- CsKPdH₄(100) slab (I4̄m2), 15.2 Å slab: r2SCAN+D3(BJ)-ATM CBM depth below vacuum 1.69 eV
- vacancy-ordered double perovskite Cs₂HfBr₆(111) slab, 12.4 Å slab: HSE06 CBM depth below vacuum 2.47 eV
- Cs2PoCl2Br4 (I4/mmm), (101) surface, 12.5 Å film: PBEsol CBM depth below vacuum 3.67 eV
- Ba₅P₄(001) slab (Cmce), 8.3 Å slab: r²SCAN CBM depth below vacuum 1.07 eV
- MgSc₂MnO₆(112̄0) slab (R3̄), 5.3 Å slab: HSE06 CBM depth below vacuum 4.28 eV
- BeO (F-43m), (110) surface, 10.8 Å film: LAK CBM depth below vacuum 1.17 eV [observed: BeO (P63mc): electron affinity = 1.5 eV]
- Tl5Br4I (C2/m), (110) surface, 8.9 Å film: HSEsol CBM depth below vacuum 2.56 eV
- GeRhTe3 (R-3), sheet, 3 layers: HSE06+D3 CBM depth below vacuum 4.30 eV
- Li₂ZnSiS₄(100) slab (I4̄), 13.8 Å slab: HSE06 CBM depth below vacuum 2.99 eV
- Cs₂SiH₆(110) slab (Fm3̄m), 5.9 Å slab: PBEsol CBM depth below vacuum 1.90 eV
- SrThBr₆, substitutional S impurity at the Br site (next to 2 Th) in a sheet, 1 out of 24: HISS (remark: doubtful) CBM depth below vacuum 5.42 eV
- CaSbO₄(100) slab (P1̄), 15.4 Å slab: HSE06 CBM depth below vacuum 3.67 eV
- antifluorite Mg₂C(111) slab, 15.7 Å slab: SCAN CBM depth below vacuum 2.02 eV
- SrSO₃(010) slab (P2₁/m), 10.5 Å slab: LDA CBM depth below vacuum 2.08 eV
- RbSbF₃Br(010) slab (P1̄), 20.4 Å slab: SOGGA CBM depth below vacuum 2.14 eV
- LaPdP (P63/mmc), (11-20) surface, 8.5 Å film: PBEsol CBM depth below vacuum 3.23 eV